DFT results

Task: estimate the rev-vdW-DF2 result for a single Mg adatom on bare GaN(10-10) (unreacted with the surface) (remark: the same calculation in r2SCAN+rVV10 missed its lab check; the intact adatom is only metastable).
Answer: binding energy against the free atom (positive if bound) 1.62 eV